{"compound": "rock-salt GaN", "space_group": "Fm-3m", "lab value": "GaN (P63mc): band gap = 3.39 eV (bulk)", "method": "DD-r2SCANH", "calculated Eg^dir [eV]": 4.381}
{"compound": "RbNaO2", "space_group": "Imm2", "method": "HSE06 hybrid DFT", "calculated Eg^dir [eV]": 3.459}
{"compound": "10H-SiC", "space_group": "P3m1", "system": "+0.5% uniaxial strain along [0001]", "lab value": "unstrained SiC (3C, F-43m): smallest direct gap = 6.0 eV (298 K)", "method": "HSE06 hybrid DFT", "calculated Eg^dir [eV]": 4.148}
{"compound": "Al3BP3As", "space_group": "Pmm2", "system": "-1% biaxial strain in the (001) plane", "method": "ωB97X", "calculated Eg^dir [eV]": 6.149}
{"compound": "WMoO4", "space_group": "R3m", "method": "GW (G0W0 from HSE06)", "calculated Eg^dir [eV]": 2.344}
{"compound": "Zn2PN3", "space_group": "Cmc21", "system": "+1% biaxial strain in the (010) plane", "method": "r2SCAN meta-GGA", "calculated Eg^dir [eV]": 3.780}
{"compound": "HfLi2Cl6", "space_group": "R-3", "method": "DD-r2SCANH", "calculated Eg^dir [eV]": 7.511}
{"compound": "In2LaRbBr6", "space_group": "R3", "method": "HSE06 hybrid DFT", "calculated Eg^dir [eV]": 4.137}
{"compound": "Al3InPAs3", "space_group": "Pmm2", "system": "-2% uniaxial strain along [010]", "method": "DD-r2SCANH", "calculated Eg^dir [eV]": 2.156}
{"compound": "Al2CuAgSe4", "space_group": "I-42m", "method": "HISS", "calculated Eg^dir [eV]": 2.316, "hole effective mass mh* harmonically averaged over directions [mₑ]": 0.445, "Hill shear modulus [GPa]": 25.27, "VRH Young's modulus [GPa]": 67.22, "single-crystal elastic constant C11 [GPa]": 88.21, "single-crystal elastic constant C12 [GPa]": 59.51}
{"compound": "Zn3Mg2O5", "space_group": "Cm", "lab value": "Zn0.6Mg0.4O (alloy, wurtzite, P63mc): optical gap = 4.35 eV (film, 298 K, direct-gap plot, excitonic edge, barrier layer, optical transmittance)", "method": "r2SCAN+rVV10", "calculated Eg^dir [eV]": 2.072}
{"compound": "Cd3Mg2Se2Te3", "space_group": "Imm2", "system": "at 8 GPa", "method": "HSE06 hybrid DFT", "calculated Eg^dir [eV]": 2.340}
{"compound": "SrO", "space_group": "P42/mnm", "system": "on the lattice of BaO", "lab value": "unstrained SrO (NaCl structure, Fm-3m): smallest direct gap = 5.79 eV (2 K, at X)", "method": "DFT (PBEsol)", "calculated Eg^dir [eV]": 2.020}
{"compound": "OsGa3", "space_group": "P42/mnm", "method": "GLLB-SC", "calculated Eg^dir [eV]": 1.416}
{"compound": "AgMgBr3", "space_group": "R-3", "method": "HSE06 hybrid DFT", "calculated Eg^dir [eV]": 3.951}
{"compound": "In2TeSe", "space_group": "Cm", "system": "+3% uniaxial strain along [010]", "method": "rVV10", "remark": "doubtful: it relaxed to a cell whose proportions differ from the given one's by over 8%", "calculated Eg^dir [eV]": 0.388}